Task: estimate the DFT-r2SCAN result for intermetallic Y$_7$Ag$_3$ in P6$_3$mc.
Answer: field gradient Vzz (Ag) 14.0 ×10²¹ V/m² and field gradient's asymmetry (Ag) 0.26

Task: estimate the DFT-r2SCAN result for CrMn2Si6 in C222.
Answer: field gradient Vzz (Cr) 2.05 ×10²¹ V/m², field gradient's asymmetry (Cr) 0.87, quadrupole coupling size (Cr) 7.45 MHz, highest NQR line (Cr) 4.16 MHz, field gradient Vzz (Mn) -0.40 ×10²¹ V/m² and field gradient's asymmetry (Mn) 0.08

Task: estimate the r²SCAN+rVV10 result for RbKCeBr6 in P-31c.
Answer: field gradient Vzz (Rb) 1.74 ×10²¹ V/m², field gradient's asymmetry (Rb) 0.00, quadrupole coupling size (Rb) 5.61 MHz, highest NQR line (Rb) 2.80 MHz, field gradient Vzz (K) 0.67 ×10²¹ V/m² and field gradient's asymmetry (K) 0.00

Q: What does DFT-r2SCAN give for intermetallic Sc$_3$AgGa$_{12}$ in P4/mmm?
A: The field gradient Vzz (Ag) is 1.76 ×10²¹ V/m² and the field gradient's asymmetry (Ag) is 0.00.

Task: estimate the DFT-r2SCAN result for Sr$_3$CaMn$_2$O$_5$S$_2$ in I$\bar{4}$m2.
Answer: field gradient Vzz (Ca) -3.50 ×10²¹ V/m², field gradient's asymmetry (Ca) 0.00, quadrupole coupling size (Ca) 3.45 MHz, highest NQR line (Ca) 0.739 MHz, field gradient Vzz (Mn) -5.78 ×10²¹ V/m² and field gradient's asymmetry (Mn) 0.00

Q: What does r²SCAN+U give for Ba3VO5 in I4/mcm?
A: The field gradient Vzz (V) is 6.51 ×10²¹ V/m², the field gradient's asymmetry (V) is 0.00, the quadrupole coupling size (V) is 8.19 MHz and the highest NQR line (V) is 1.75 MHz.

Task: estimate the DFT-r2SCAN result for intermetallic Hf$_2$CoAl$_8$ in P4/mmm.
Answer: field gradient Vzz (Hf) -3.27 ×10²¹ V/m², field gradient's asymmetry (Hf) 0.00, quadrupole coupling size (Hf) 266 MHz, highest NQR line (Hf) 57.0 MHz, field gradient Vzz (Co) 2.85 ×10²¹ V/m² and field gradient's asymmetry (Co) 0.00

Task: estimate the DFT-r2SCAN result for intermetallic LaPdCd in P$\bar{6}$2m.
Answer: field gradient Vzz (La) 3.22 ×10²¹ V/m², field gradient's asymmetry (La) 0.06, quadrupole coupling size (La) 16.0 MHz, highest NQR line (La) 3.44 MHz, field gradient Vzz (Cd) -2.29 ×10²¹ V/m² and field gradient's asymmetry (Cd) 0.94

Task: estimate the DFT-r2SCAN result for Ag$_2$HgCl$_2$F$_2$ in C2/m.
Answer: field gradient Vzz (F) 8.71 ×10²¹ V/m² and field gradient's asymmetry (F) 0.00

Task: estimate the r²SCAN+rVV10 result for the barium silver zinc nitride Ba$_2$AgZnN in P2$_1$/m.
Answer: field gradient Vzz (N) 1.60 ×10²¹ V/m², field gradient's asymmetry (N) 0.43, quadrupole coupling size (N) 0.788 MHz and highest NQR line (N) 0.675 MHz

Task: estimate the r²SCAN+rVV10 result for the sodium thallium calcium bromide NaTlCaBr$_4$ in Imma.
Answer: field gradient Vzz (Ca) 1.39 ×10²¹ V/m², field gradient's asymmetry (Ca) 0.52, quadrupole coupling size (Ca) 1.37 MHz and highest NQR line (Ca) 0.286 MHz

Q: What does DFT-r2SCAN give for intermetallic RhCuIn$_2$ in P4/mmm?
A: The field gradient Vzz (In) is -7.03 ×10²¹ V/m², the field gradient's asymmetry (In) is 0.75, the quadrupole coupling size (In) is 131 MHz and the highest NQR line (In) is 20.9 MHz.

Q: What does r²SCAN+rVV10 give for the magnesium cadmium telluride MgCdTe$_2$ in I$\bar{4}$2d?
A: The field gradient Vzz (Te) is -9.79 ×10²¹ V/m² and the field gradient's asymmetry (Te) is 0.91.

Task: estimate the r²SCAN+rVV10 result for Ca(N$_2$H$_4$)$_2$(BH$_4$)$_2$ in C2/m.
Answer: field gradient Vzz (Ca) 1.66 ×10²¹ V/m², field gradient's asymmetry (Ca) 0.83, quadrupole coupling size (Ca) 1.64 MHz, highest NQR line (Ca) 0.324 MHz, field gradient Vzz (B) -0.30 ×10²¹ V/m² and field gradient's asymmetry (B) 0.95

Task: estimate the DFT-r2SCAN result for intermetallic SrNi$_2$Sn in P6$_3$/mmc.
Answer: field gradient Vzz (Sr) -8.30 ×10²¹ V/m², field gradient's asymmetry (Sr) 0.00, quadrupole coupling size (Sr) 61.2 MHz, highest NQR line (Sr) 10.2 MHz, field gradient Vzz (Ni) 3.18 ×10²¹ V/m² and field gradient's asymmetry (Ni) 0.00

Task: estimate the DFT-r2SCAN result for AuCu3-type USn$_3$.
Answer: field gradient Vzz (Sn) 18.9 ×10²¹ V/m² and field gradient's asymmetry (Sn) 0.00

Q: What does r²SCAN+rVV10 give for the barium actinium silver selenide Ba$_2$AcAg$_5$Se$_6$ in C2/m?
A: The field gradient Vzz (Ba) is -3.48 ×10²¹ V/m², the field gradient's asymmetry (Ba) is 0.38, the quadrupole coupling size (Ba) is 19.9 MHz, the highest NQR line (Ba) is 10.2 MHz, the field gradient Vzz (Ac) is -6.07 ×10²¹ V/m² and the field gradient's asymmetry (Ac) is 0.77.

Q: What does DFT-r2SCAN give for intermetallic MgZr$_2$Rh in P4mm?
A: The field gradient Vzz (Mg) is -0.21 ×10²¹ V/m², the field gradient's asymmetry (Mg) is 0.00, the quadrupole coupling size (Mg) is 1.03 MHz, the highest NQR line (Mg) is 0.310 MHz, the field gradient Vzz (Rh) is -3.74 ×10²¹ V/m² and the field gradient's asymmetry (Rh) is 0.00.

Task: estimate the DFT-r2SCAN result for intermetallic YNb$_3$Fe$_8$ in P3m1.
Answer: field gradient Vzz (Y) 0.31 ×10²¹ V/m² and field gradient's asymmetry (Y) 0.00

Q: What does DFT-r2SCAN give for Ti4C2ON in P2/m?
A: The field gradient Vzz (O) is -0.41 ×10²¹ V/m², the field gradient's asymmetry (O) is 0.52, the quadrupole coupling size (O) is 0.252 MHz, the highest NQR line (O) is 0.072 MHz, the field gradient Vzz (N) is -0.33 ×10²¹ V/m² and the field gradient's asymmetry (N) is 0.69.

Q: What does DFT-r2SCAN give for the calcium nickel iridium silicide CaNiIrSi$_2$ in I$\bar{4}$m2?
A: The field gradient Vzz (Ca) is -1.32 ×10²¹ V/m², the field gradient's asymmetry (Ca) is 0.01, the quadrupole coupling size (Ca) is 1.30 MHz, the highest NQR line (Ca) is 0.279 MHz, the field gradient Vzz (Ni) is -2.70 ×10²¹ V/m² and the field gradient's asymmetry (Ni) is 0.07.

Q: What does DFT-r2SCAN give for the radium cadmium ruthenium oxide Ra$_2$CdRuO$_6$ in Fm$\bar{3}$m?
A: The field gradient Vzz (Ra) is -5.53 ×10²¹ V/m², the field gradient's asymmetry (Ra) is 0.00, the field gradient Vzz (Cd) is -0.55 ×10²¹ V/m², the field gradient's asymmetry (Cd) is 0.01, the field gradient Vzz (Ru) is -6.91 ×10²¹ V/m² and the field gradient's asymmetry (Ru) is 0.00.

Q: What does r²SCAN+rVV10 give for the rubidium radium niobium sulfide RbRaNbS$_4$ in P2$_1$/m?
A: The field gradient Vzz (Rb) is 1.21 ×10²¹ V/m², the field gradient's asymmetry (Rb) is 0.62, the quadrupole coupling size (Rb) is 3.91 MHz, the highest NQR line (Rb) is 2.08 MHz, the field gradient Vzz (Ra) is -14.7 ×10²¹ V/m² and the field gradient's asymmetry (Ra) is 0.49.

Task: estimate the DFT-r2SCAN result for the calcium hafnium tantalum nitride Ca$_4$HfTa$_3$N$_8$ in R$\bar{3}$m.
Answer: field gradient Vzz (Hf) 3.74 ×10²¹ V/m², field gradient's asymmetry (Hf) 0.00, quadrupole coupling size (Hf) 304 MHz, highest NQR line (Hf) 65.2 MHz, field gradient Vzz (Ta) 4.11 ×10²¹ V/m² and field gradient's asymmetry (Ta) 0.09